Calculated properties

Within r2SCAN+rVV10, Ca4BiBr5 (Cmmm) is found to have a density of 3.88 g/cm^3, an energy relative to competing phases of 50 meV atom⁻¹ and an E_coh of 3.84 eV/atom.

the magnesium silicide MgSi (P2_1/m, monoclinic) was studied in DFT-r2SCAN, where its bulk modulus equals 65 GPa.

La2I2Br (R-3m) was studied in r2SCAN+rVV10, where its volume per atom equals 35.7 A^3/atom.

the strontium lanthanum oxide SrLa2O4 (Fd-3m, cubic) was studied in r2SCAN+rVV10, where its magnetization M equals 0.00 μ_B/atom.